First-principles data

| crystal | symmetry | system | method | result |
|---|---|---|---|---|
| InGaAl8As4Bi6 | #6 | on the lattice of InGaAl8As4Sb6 | TPSS | reflectance at 589 nm 41.03 %; refractive index n (λ = 589 nm) 4.307; absorption index k at 589 nm 1.026; refractive index n (λ = 193 nm) 0.909; absorption index k at 193 nm 2.307 |
| PdS6Br2 | #2 | - | HSE06 | computed band gap 2.04 eV |
| K4Cd4As2BiSb | #107 | -3.6% biaxial strain in the (110) plane | AM05 | energy difference ΔE with respect to the unstrained lattice 14.95 meV/atom; average in-plane stress (tensile positive) -2.389 GPa |
| In3BSb4 | P4/mmm | - | MS-B86bl | average volume per atom 26.2 A^3/atom |